Calculated properties

According to DD-PBE0 on HSE06 geometries, Cu substituting for Ga (CuGa) in wurtzite GaN (P6$_3$mc, no. 186) (charge +1, spin 3/2, about C3v symmetry, nucleus: Ga with 4 N at 1.93 to 1.97 Å, 3.2 Å from the atom with the most spin, mean of 9 alike) (remark: the isotropic part lacks core polarization) has a ⁶⁹Ga isotropic hyperfine coupling of -21.5 MHz and a ⁶⁹Ga anisotropic hyperfine parameter b (A∥ = a + 2b) of 1.31 MHz.